DFT results

## trigonal strontium bismuth oxide SrBi2O6 [P-31m, #162]
r2SCAN+rVV10 results
elastic constant C44: 39.63 GPa
Poisson's ratio (Hill average): 0.305
longitudinal speed of sound in a polycrystal: 4.432 km/s
transverse speed of sound in a polycrystal: 2.347 km/s
elastic Debye temperature: 311.4 K

## hexagonal Hf4Zr3Al intermetallic [P-6m2, #187]
SevenNet-0 (machine-learned potential) results
elastic constant C44: 15.22 GPa
highest zone-centre vibration of the computed cell: 212.7 cm⁻¹
energy of mixing from HfZr and HfAl in the P-6m2 structure: -48.98 meV/atom
Poisson's ratio (Hill average): 0.438
longitudinal speed of sound in a polycrystal: 3.482 km/s
transverse speed of sound in a polycrystal: 1.157 km/s

## hexagonal tin germanide SnGe [P63mc, #186]
GFN1-xTB (tight binding) results
elastic constant C44: 19.02 GPa
Poisson's ratio (Hill average): 0.340
longitudinal speed of sound in a polycrystal: 4.138 km/s
transverse speed of sound in a polycrystal: 2.037 km/s
elastic Debye temperature: 223.6 K

## rhombohedral scandium bismuth iron oxide ScBi2FeO6 [R3, #146]
DFT-PBEsol results
remark: not the ground state
elastic constant C44: 39.86 GPa
largest spin moment on one atom: 3.682 μB
Poisson's ratio (Hill average): 0.327
longitudinal speed of sound in a polycrystal: 4.607 km/s
transverse speed of sound in a polycrystal: 2.334 km/s
elastic Debye temperature: 332.0 K

## tetragonal thorium cobalt silicide ThCo2Si2 [I4/mmm, #139]
MACE-MPA-0 (machine-learned potential) results
elastic constant C44: 89.70 GPa
Poisson's ratio (Hill average): 0.272
longitudinal speed of sound in a polycrystal: 5.471 km/s
transverse speed of sound in a polycrystal: 3.064 km/s
elastic Debye temperature: 406.2 K

## trigonal CdPbSSe [P3m1, #156]
PET-MAD-S 1.6 (machine-learned potential) results
elastic constant C44: 21.05 GPa
Poisson's ratio (Hill average): 0.337
longitudinal speed of sound in a polycrystal: 3.525 km/s
transverse speed of sound in a polycrystal: 1.747 km/s
elastic Debye temperature: 199.9 K

## trigonal MnFeNi intermetallic [P3m1, #156]
MEAM (force field) results
elastic constant C44: 43.63 GPa
Poisson's ratio (Hill average): 0.349

## NiZnInBi [P3m1]
MACE-MPA-0 (machine-learned potential) results
elastic constant C44: 27.52 GPa
Poisson's ratio (Hill average): 0.309
longitudinal speed of sound in a polycrystal: 3.198 km/s
transverse speed of sound in a polycrystal: 1.682 km/s
elastic Debye temperature: 203.1 K

## rhombohedral Ga3InAs2Sb2 [R3m, #160]
PET-OMat-S (machine-learned potential) results
elastic constant C44: 25.12 GPa
Poisson's ratio (Hill average): 0.256
Vickers hardness (empirical estimate): 4.240 GPa

## AgCu [P3m1]
PET-OMat-S (machine-learned potential) results
elastic constant C44: 26.51 GPa
Poisson's ratio (Hill average): 0.373
longitudinal speed of sound in a polycrystal: 3.951 km/s
transverse speed of sound in a polycrystal: 1.776 km/s
elastic Debye temperature: 241.9 K

## rhombohedral Y2CoAgBi2 intermetallic [R3m, #160]
DFT-PBEsol results
elastic constant C44: 46.77 GPa

## rhombohedral indium gallium aluminum arsenide In2Ga2AlAs5 [R3m, #160]
DFT-PBE results
remark: doubtful
elastic constant C44: 27.84 GPa
Poisson's ratio (Hill average): 0.270
Vickers hardness (empirical estimate): 4.564 GPa
longitudinal speed of sound in a polycrystal: 4.417 km/s
transverse speed of sound in a polycrystal: 2.480 km/s
elastic Debye temperature: 277.2 K